First-principles data

α-cristobalite SiO<sub>2</sub>(101) slab bearing 4.9 single silanols (≡Si-OH) per square nanometer of surface, band of the antisymmetric C-H stretch of CH3 bonded to Si (6 modes per cell) at the reacting site before the step O-SiMe3* + SiH2(NEt2)2 → O-SiH2(NEt2)* + SiMe3(NEt2) (earlier: SiMe3(NMe2) binds at O-H and loses NMe2 as HNMe2), cell covering 1.6 square nanometres
functional: PBEsol
remark: such values missed their lab check in r2SCAN+rVV10
intensity-weighted mean harmonic frequency: 3036 cm⁻¹